DFT results

| crystal | space group | case | functional | result | observed |
|---|---|---|---|---|---|
| Ta₂WFe | P4/mmm | ferromagnetic (110) planes stacked antiferromagnetically | PBEsol | ρ_calc 16.38 g/cc; average nearest-neighbor distance 2.690 Å | - |
| CaHfPb₂O₆ | F4̄3m | - | HSE06 | ρ_calc 8.522 g/cc; average nearest-neighbor distance 2.221 Å; lattice parameter a 8.282 Å; Hf-site bond length averaged over the 6 nearest neighbours 2.036 Å | - |
| Mg₂Pb₅Se₂Te₅ | R3m | - | r²SCAN | ρ_calc 5.612 g/cc; average nearest-neighbor distance 2.895 Å; lattice parameter a 4.457 Å; c lattice constant 97.01 Å; Pb-site bond length averaged over the 4 nearest neighbours 3.136 Å | - |
| Mg4RuAg3 | P4/mmm | - | r²SCAN | ρ_calc 6.319 g/cc; average nearest-neighbor distance 2.791 Å; lattice parameter a 3.227 Å; c lattice constant 13.17 Å; mean first-shell distance at the Mg site 2.985 Å | - |
| Ag₂InSbSe₄ | Cccm | - | r²SCAN | ρ_calc 6.890 g/cc; average nearest-neighbor distance 2.805 Å; lattice parameter a 8.020 Å; cell length b 11.44 Å; c lattice constant 8.071 Å | - |
| GaN | Fmm2 | - | rVV10 | ρ_calc 4.812 g/cc; average nearest-neighbor distance 1.869 Å; lattice parameter a 3.283 Å; c lattice constant 5.534 Å; Ga-site bond length averaged over the 3 nearest neighbours 1.870 Å | GaN (wurtzite, P63mc): density = 6.1 g/cm³ (300 K) |
| AlMo₃ | Immm | - | r²SCAN | ρ_calc 8.489 g/cc; average nearest-neighbor distance 2.656 Å; lattice parameter a 3.177 Å; cell length b 4.410 Å; c lattice constant 8.791 Å; mean first-shell distance at the Mo site 2.848 Å | AlMo3 (Pm-3n): density = 8.2 g/cm³ |
| ordered HgS₀.₅Te₀.₅ | R3m | - | r²SCAN | ρ_calc 7.579 g/cc; average nearest-neighbor distance 2.664 Å; lattice parameter a 4.424 Å; c lattice constant 43.50 Å; Hg-site bond length averaged over the 4 nearest neighbours 2.718 Å | - |